Compound  Symmetry  Method  Result
Ni3SnSe2S2  C2, #5  r2SCAN  centre of gravity of the occupied Se 4p states with respect to the Fermi energy -4.21 eV; n(S 3p) per atom summed over filled states 4.7; centre of gravity of the occupied S 3p states with respect to the Fermi energy -4.84 eV
In6IrSe2S  P1, #1  r2SCAN+rVV10  centre of gravity of the occupied Se 4p states with respect to the Fermi energy -3.24 eV; n(S 3p) per atom summed over filled states 4.6; centre of gravity of the occupied S 3p states with respect to the Fermi energy -4.01 eV
La4ZrAs5  I4, #79  r2SCAN+rVV10  centre of gravity of the occupied As 4s states with respect to the Fermi energy -10.45 eV; n(As 4p) per atom summed over filled states 3.8; centre of gravity of the occupied As 4p states with respect to the Fermi energy -2.51 eV
CaYNi2As2  P-3m1, #164  r2SCAN  centre of gravity of the occupied As 4p states with respect to the Fermi energy -3.47 eV